{"compound": "cubic Ni3Si", "space_group": "Pm-3m", "system": "vacancy-assisted magnesium migration, Ni-site species + V_Ni pair, chemical-potential range cut off by elemental precipitation or spontaneous vacancies, stability against other compounds not imposed", "method": "PBEsol on r2SCAN geometries", "remark": "the same calculation in r2SCAN missed its lab check; an upper bound; diffusion in real samples may be far faster", "Q with thermal equilibrium vacancies (Ni-rich limit) [eV]": 2.68, "Q with thermal equilibrium vacancies (Si-rich limit) [eV]": 1.97}
{"compound": "tetragonal Ti2N", "space_group": "P42/mnm", "system": "vacancy-assisted palladium migration, Ti-site species + V_Ti pair, chemical-potential range cut off by elemental precipitation or spontaneous vacancies, stability against other compounds not imposed", "method": "r2SCAN", "remark": "this method missed its lab check; diffusion in real samples may be far faster", "Q with thermal equilibrium vacancies (Ti-rich limit) [eV]": 5.62, "Q with thermal equilibrium vacancies (N-rich limit) [eV]": 3.41}
{"compound": "hexagonal Ti5Si3", "space_group": "P63/mcm", "system": "vacancy-assisted magnesium migration, Ti-site species + V_Ti pair, chemical-potential range cut off by elemental precipitation or spontaneous vacancies, stability against other compounds not imposed", "method": "PBEsol on r2SCAN geometries", "remark": "the same calculation in r2SCAN missed its lab check; a structure wasn't relaxed in its final electronic state; diffusion in real samples may be far faster", "Q with thermal equilibrium vacancies (Ti-rich limit) [eV]": 5.65, "Q with thermal equilibrium vacancies (Si-rich limit) [eV]": 4.31}
{"compound": "cubic Rh", "space_group": "Fm-3m", "system": "vacancy-assisted yttrium migration, Rh-site substitutional–vacancy pair, vacancy also on the Rh site", "method": "optB86b-vdW on r2SCAN geometries", "remark": "the same calculation in r2SCAN missed its lab check on differences between solutes", "intrinsic diffusion activation energy (equilibrium vacancies) [eV]": 3.34, "activation energy of diffusion at a fixed vacancy concentration [eV]": 1.30}